| compound | space group | system | method | remark | result |
|---|---|---|---|---|---|
| NbWFe2Co8 | P-4m2 | +0.75% biaxial strain in the (100) plane | PBEsol | - | density of states within about 0.4 eV of the Fermi energy 1.305 states/eV per atom; degree of spin polarisation around E<sub>F</sub> -50.37 %; maximum local spin moment 2.633 Bohr magnetons; ΔE vs. the undeformed cell 1.652 meV per atom; direction-averaged in-plane stress σ<sub>ip</sub> (positive for tension) 3.100 GPa |
| orthorhombic intermetallic Nb<sub>3</sub>VCr<sub>2</sub>Co<sub>2</sub> | Cmmm | - | r2SCAN+rVV10 | - | density of states within about 0.4 eV of the Fermi energy 0.893 states/eV per atom; energy per atom referenced to the I4mm atomic arrangement -30.76 meV per atom |
| spinel O<sub>4</sub>Ti<sub>2</sub>Zn | - | under biaxial strain of +2% in the (111) plane, other dimensions fixed | PBEsol | - | density of states within about 0.4 eV of the Fermi energy 0.587 states/eV per atom; ΔE vs. the undeformed cell 10.18 meV per atom; direction-averaged in-plane stress σ<sub>ip</sub> (positive for tension) 7.766 GPa |
| monoclinic Li<sub>2</sub>GaMnSe<sub>4</sub> (lithium gallium manganese selenide) | P2/m | nonmagnetic calculation | r²SCAN | - | density of states within about 0.4 eV of the Fermi energy 0.833 states/eV per atom |
| hexagonal Sc<sub>3</sub>BiN<sub>2</sub> (scandium bismuth nitride) | P6<sub>3</sub>/mmc | with the lattice vectors of Sc<sub>3</sub>InN<sub>2</sub> | r²SCAN | - | density of states within about 0.4 eV of the Fermi energy 0.376 states/eV per atom |
| Sc3CoRh2Pt6 | C2/m | -1.2% biaxial strain in the (001) plane | PBEsol | - | density of states within about 0.4 eV of the Fermi energy 0.843 states/eV per atom; degree of spin polarisation around E<sub>F</sub> -16.89 %; maximum local spin moment 1.410 Bohr magnetons; ΔE vs. the undeformed cell 6.331 meV per atom; direction-averaged in-plane stress σ<sub>ip</sub> (positive for tension) -5.832 GPa |
| Mg2ScPd9 | R-3m | at 4 GPa | r²SCAN | - | density of states within about 0.4 eV of the Fermi energy 0.596 states/eV per atom |
| monoclinic ordered Hf<sub>2.5</sub>Ti<sub>0.5</sub>C<sub>2</sub>N | C2/m | - | r²SCAN | - | density of states within about 0.4 eV of the Fermi energy 0.162 states/eV per atom |
| monoclinic ordered BaIrAl<sub>3.5</sub>In<sub>0.5</sub> | P2/m | - | r²SCAN | doubtful | density of states within about 0.4 eV of the Fermi energy 0.301 states/eV per atom |
| Mo4GaTe4Se4 | F-43m | -1.5% biaxial strain in the (001) plane | TM | - | density of states within about 0.4 eV of the Fermi energy 0.558 states/eV per atom |
| monoclinic intermetallic Cd<sub>2</sub>InSn | P2<sub>1</sub>/m | with the lattice vectors of Ag<sub>2</sub>InSn | r²SCAN | - | density of states within about 0.4 eV of the Fermi energy 0.360 states/eV per atom |
| Fe3B | Pnma | +1% biaxial strain in the (010) plane | HISS | - | density of states within about 0.4 eV of the Fermi energy 0.221 states/eV per atom; degree of spin polarisation around E<sub>F</sub> -13.56 %; maximum local spin moment 3.002 Bohr magnetons |
| trigonal Hf<sub>4</sub>NbS<sub>8</sub>Te<sub>2</sub> | P3m1 | [11-20] axis strained by +2%, remaining dimensions unchanged | r2SCAN+rVV10 | - | density of states within about 0.4 eV of the Fermi energy 0.290 states/eV per atom; ΔE vs. the undeformed cell 3.572 meV per atom; uniaxial stress σ (positive in tension) 2.474 GPa |
| trigonal CGe<sub>3</sub>Si<sub>2</sub> | P3m1 | - | GFN1-xTB (tight binding) | - | density of states within about 0.4 eV of the Fermi energy 0.196 states/eV per atom |
| trigonal Al<sub>2</sub>Ba<sub>2</sub>Se<sub>9</sub>SnSr | P-3m1 | - | optB88-vdW | - | density of states within about 0.4 eV of the Fermi energy 0.580 states/eV per atom |
| monoclinic Ca<sub>2</sub>PtRhSi<sub>2</sub> (calcium platinum rhodium silicide) | P2<sub>1</sub>/m | (001) plane strained biaxially by -0.75% | AM05 | - | density of states within about 0.4 eV of the Fermi energy 0.566 states/eV per atom |
| monoclinic Cu<sub>2</sub>S<sub>3</sub>SeSnZn | Cc | (001) plane strained biaxially by +3% | PBEsol | - | density of states within about 0.4 eV of the Fermi energy 0.323 states/eV per atom; ΔE vs. the undeformed cell 11.61 meV per atom; direction-averaged in-plane stress σ<sub>ip</sub> (positive for tension) 3.144 GPa |
| orthorhombic Al<sub>3</sub>Cu<sub>3</sub>NbNi<sub>3</sub>Ti<sub>2</sub> | Imm2 | external pressure of 5 GPa | vdW-DF-C09 | - | density of states within about 0.4 eV of the Fermi energy 0.371 states/eV per atom |
| trigonal Pd<sub>2</sub>SbTe<sub>3</sub> | P-3m1 | - | LDA | - | density of states within about 0.4 eV of the Fermi energy 0.488 states/eV per atom |
| orthorhombic intermetallic Zn<sub>5</sub>Ir<sub>6</sub>Al | Immm | under uniaxial strain of +2% in the [100] direction | vdW-DF | - | density of states within about 0.4 eV of the Fermi energy 0.695 states/eV per atom |
| rhombohedral Ba<sub>4</sub>O<sub>12</sub>Ru<sub>2</sub>TaZr | R-3m | under biaxial strain of +1% in the (0001) plane, other dimensions fixed | PBEsol | doubtful: the average over energy may be far from the value at the Fermi level itself, and can even change the other way | density of states within about 0.4 eV of the Fermi energy 0.296 states/eV per atom; degree of spin polarisation around E<sub>F</sub> -64.52 % |
| ZrTiVN3 | P3m1 | - | WC | - | density of states within about 0.4 eV of the Fermi energy 0.569 states/eV per atom |
| tetragonal intermetallic MnAuZn<sub>6</sub> | P4/mmm | magnetic moments reversed on every other (001) plane | r²SCAN | - | density of states within about 0.4 eV of the Fermi energy 0.298 states/eV per atom; maximum local spin moment 3.519 Bohr magnetons |
| hexagonal intermetallic ZrMn<sub>6</sub>GaPb<sub>5</sub> | P-6m2 | - | optB88-vdW | not the ground state | density of states within about 0.4 eV of the Fermi energy 0.996 states/eV per atom; degree of spin polarisation around E<sub>F</sub> -26.50 %; maximum local spin moment 3.165 Bohr magnetons |